Calculated properties

Compound	Space group	System	Functional	Remark	Isotropic hyperfine coupling constant of ⁶⁷Zn [MHz]	⁶⁷Zn anisotropic hyperfine constant b (A∥ = a + 2b) [MHz]
wurtzite ZnO	P6_3mc	(Li_Zn–Cu_Zn) defect complex, charge -1, spin 1/2, about Cs symmetry, nucleus: Zn with 4 O at 1.94 to 1.99 Å, 3.13 Å from the atom with the most spin, mean of 2 alike	DD-PBE0 on HSE06 geometries	the isotropic part lacks core polarization	-2.90	-0.35